Calculated properties

PBE gives Ti₂Ru₃Al₃ (P4̄m2) (+1.6% equibiaxial strain in (100), other strain components zero) an avg. NN distance rNN of 2.684 Å, a shortest center-to-vertex distance in the Ti coordination polyhedron of 2.662 Å and a d_max from Ti to its first coordination shell of 2.986 Å.

PBE predicts that MoCo₂Ni (Pmm2) (same cell size and shape as MnCo₂Ni) has an avg. NN distance rNN of 2.421 Å and an avg. NN distance at the Mo site (12 neighbors) of 2.529 Å.

r2SCAN gives VMoO₅ (vanadyl molybdate) (P4/n) (applied [001]–[110] shear of +3.6%) an avg. NN distance rNN of 1.724 Å, a shortest center-to-vertex distance in the Mo coordination polyhedron of 1.768 Å and a d_max from Mo to its first coordination shell of 1.769 Å.

LDA gives SnGe₂SeTe₂ (P3m1) (applied [0001]–[11̄00] shear of +1.8%) an avg. NN distance rNN of 2.820 Å, a shortest center-to-vertex distance in the Sn coordination polyhedron of 2.821 Å and a d_max from Sn to its first coordination shell of 2.829 Å.

PBEsol predicts that WVO₄ (Cmmm) (under uniaxial strain of -3% in the [100] direction, other dimensions fixed) has an avg. NN distance rNN of 1.915 Å, a shortest center-to-vertex distance in the V coordination polyhedron of 1.910 Å and a d_max from V to its first coordination shell of 1.939 Å.

PBEsol gives Fe₂CoPtNi₄ (Pmmm) (applied [100]–[010] shear of +1.5%) an avg. NN distance rNN of 2.461 Å, a shortest center-to-vertex distance in the Pt coordination polyhedron of 2.510 Å and a d_max from Pt to its first coordination shell of 2.583 Å.

PBE gives quartz-type beryllium fluoride (P3₁21) (applied [112̄0]–[0001] shear of +0.75%) an avg. NN distance rNN of 1.564 Å, a shortest center-to-vertex distance in the F coordination polyhedron of 1.563 Å and a d_max from F to its first coordination shell of 1.567 Å.

PBEsol predicts that 4H-zinc sulfide (+1.5% equibiaxial strain in (0001), other strain components zero) has an avg. NN distance rNN of 2.339 Å, a shortest center-to-vertex distance in the Zn coordination polyhedron of 2.336 Å and a d_max from Zn to its first coordination shell of 2.347 Å.

PBE gives La4P2Se3 (P-6m2) (on the lattice of La4P2S3) an avg. NN distance rNN of 2.884 Å and an avg. NN distance at the Se site (4 neighbors) of 2.814 Å.

PBE predicts that Pt₄C (Pm3̄m) (same cell size and shape as Ir₄C) has an avg. NN distance rNN of 2.202 Å and a mean radius of the first coordination shell around the platinum site of 2.595 Å.

r2SCAN predicts that a 2D slab of PtSe₂ (platinum diselenide) (uniaxially strained in-plane by -0.5%, normal to a shortest lattice vector) has an avg. NN distance rNN of 2.509 Å, a vertical height h between the lowest and highest atoms of 2.645 Å, a shortest center-to-vertex distance in the Se coordination polyhedron of 2.509 Å, a d_max from Se to its first coordination shell of 2.512 Å and a lateral strain ε_lat (in-plane) of 0.134 %.

r2SCAN+D3(BJ) predicts that Mo₄SSeTe₆ (Pm) (under uniaxial strain of +1% in the [010] direction, other dimensions fixed) has an avg. NN distance rNN of 2.628 Å, a shortest center-to-vertex distance in the Mo coordination polyhedron of 2.431 Å and a d_max from Mo to its first coordination shell of 2.727 Å.

rVV10 predicts that Ge₂SbScTe₅ (P3m1) (same cell size and shape as Ge₂SbAlTe₅) has an avg. NN distance rNN of 2.947 Å and an avg. NN distance at the Sc site (6 neighbors) of 2.965 Å.

PBE gives ordered Sn₀.₂₅Si₀.₇₅ (P4̄m2) (same cell size and shape as Si₃Ge) an avg. NN distance rNN of 2.360 Å and an avg. NN distance at the Sn site (4 neighbors) of 2.488 Å.

r2SCAN+D3(BJ) gives ZrTiS₃Se (P3m1) (under uniaxial strain of +2% in the [112̄0] direction, other dimensions fixed) an avg. NN distance rNN of 2.514 Å, a shortest center-to-vertex distance in the S coordination polyhedron of 2.453 Å and a d_max from S to its first coordination shell of 2.539 Å.

r2SCAN gives ordered Si₀.₅Ge₂.₅N₄ (Pm) (+1.6% equibiaxial strain in (001), other strain components zero) an avg. NN distance rNN of 1.823 Å, a shortest center-to-vertex distance in the Si coordination polyhedron of 1.746 Å and a d_max from Si to its first coordination shell of 1.804 Å.

PBE predicts that a sheet of ZrTe2 (+1% uniaxial strain along a shortest lattice vector, other dimensions held) has an avg. NN distance rNN of 2.910 Å, a vertical height h between the lowest and highest atoms of 3.585 Å, a shortest center-to-vertex distance in the Te coordination polyhedron of 2.910 Å and a d_max from Te to its first coordination shell of 2.915 Å.

PBEsol gives Li₂Co₃TaO₈ (R3̄m) (under uniaxial strain of +2% in the [0001] direction, other dimensions fixed) an avg. NN distance rNN of 1.917 Å, a shortest center-to-vertex distance in the O coordination polyhedron of 1.908 Å and a d_max from O to its first coordination shell of 2.044 Å.

PBE predicts that Hf₄NbN₅ (I4/mmm) (+2.4% equibiaxial strain in (100), other strain components zero) has an avg. NN distance rNN of 2.264 Å, a shortest center-to-vertex distance in the N coordination polyhedron of 2.220 Å and a d_max from N to its first coordination shell of 2.360 Å.

PBEsol predicts that ordered In₀.₅Ga₀.₅N (P3m1) (under uniaxial strain of -1.5% in the [112̄0] direction, other dimensions fixed) has an avg. NN distance rNN of 1.983 Å, a shortest center-to-vertex distance in the In coordination polyhedron of 2.094 Å and a d_max from In to its first coordination shell of 2.162 Å.

PBE gives ScYAl₂N₄ (Pm) (same cell size and shape as ScInAl₂N₄) an avg. NN distance rNN of 1.944 Å and an avg. NN distance at the Y site (4 neighbors) of 2.176 Å.

PBE+D3(BJ) gives 3R-molybdenum disulfide (R3m) (applied [0001]–[112̄0] shear of +1.5%) an avg. NN distance rNN of 2.398 Å, a shortest center-to-vertex distance in the Mo coordination polyhedron of 2.398 Å and a d_max from Mo to its first coordination shell of 2.401 Å.

PBEsol gives MoGe2C3 (P63mc) (on the lattice of MoSi2C3) an avg. NN distance rNN of 1.917 Å and an avg. NN distance at the Ge site (4 neighbors) of 1.907 Å.

PBEsol gives BaNb3O6 (R3m) (+1% uniaxial strain along [0001], other dimensions held) an avg. NN distance rNN of 2.119 Å, a shortest center-to-vertex distance in the Nb coordination polyhedron of 2.063 Å and a d_max from Nb to its first coordination shell of 2.202 Å.

PBE gives Ru₇Si₄ (P6̄m2) (same cell size and shape as Ni₇Si₄) an avg. NN distance rNN of 2.295 Å and a mean radius of the first coordination shell around the ruthenium site of 2.507 Å.

LDA gives CdHgZnS₃ (Imm2) (applied [001]–[100] shear of +2.25%) an avg. NN distance rNN of 2.408 Å, a shortest center-to-vertex distance in the S coordination polyhedron of 2.319 Å and a d_max from S to its first coordination shell of 2.515 Å.

PBE+D3(BJ) predicts that In₃GaTeSe₃ (P3m1) (applied [112̄0]–[11̄00] shear of +2.25%) has an avg. NN distance rNN of 2.644 Å, a shortest center-to-vertex distance in the Te coordination polyhedron of 2.799 Å and a d_max from Te to its first coordination shell of 2.799 Å.

PBEsol gives Mg2CrSeO8 (Amm2) (on the lattice of Mg2CrWO8) an avg. NN distance rNN of 1.723 Å and an avg. NN distance at the Se site (4 neighbors) of 1.671 Å.

PBEsol gives Pb₂SnS₂Te (Immm) (-4.5% equibiaxial strain in (001), other strain components zero) an avg. NN distance rNN of 2.852 Å, a shortest center-to-vertex distance in the Sn coordination polyhedron of 2.808 Å and a d_max from Sn to its first coordination shell of 2.888 Å.

PBEsol gives Zr2Ga (I4/mcm) (on the lattice of Zr2Ni) an avg. NN distance rNN of 2.695 Å and an avg. NN distance at the Ga site (10 neighbors) of 2.722 Å.

PBE predicts that a 2D slab of ordered As₂Se₁.₅S₁.₅ (uniaxial Δa/a0 = +2% at fixed transverse dimensions, with a the shortest lattice vector) has an avg. NN distance rNN of 2.333 Å, a vertical height h between the lowest and highest atoms of 2.742 Å, a shortest center-to-vertex distance in the As coordination polyhedron of 2.280 Å and a d_max from As to its first coordination shell of 2.453 Å.

PBEsol predicts that Sr2TiSnO6 (I4/m) (+1.5% uniaxial strain along [001], other dimensions held) has an avg. NN distance rNN of 2.102 Å, a shortest center-to-vertex distance in the Ti coordination polyhedron of 1.954 Å and a d_max from Ti to its first coordination shell of 1.989 Å.